Calculated properties

| compound | space group | system | functional | remark | result |
|---|---|---|---|---|---|
| GeSi₂N₄ | Pm, no. 6 | under uniaxial strain of +1.5% in the [010] direction | GGA-PBEsol | - | energy relative to the unstrained cell 3.313 meV/atom; uniaxial stress, positive in tension 6.473 GPa |
| wurtzite GaN | P63mc | +1.5% uniaxial strain along [11-20], other dimensions held | vdW-DF-cx | - | energy relative to the unstrained cell 2.613 meV/atom; uniaxial stress, positive in tension 4.569 GPa |
| cubic lutetium dihydride | - | (111) plane strained biaxially by +0.5% | CHGNet 0.3.0 (machine-learned potential) | - | energy relative to the unstrained cell 0.191 meV/atom; mean in-plane stress, positive in tension 0.541 GPa |
| tantalum niobium oxide (TaNbO₅) | Pm, no. 6 | -2.25% strain along the [100] axis, no transverse cell relaxation | MACE-MPA-0 (machine-learned potential) | doubtful | energy relative to the unstrained cell 6.848 meV/atom; uniaxial stress, positive in tension -6.909 GPa |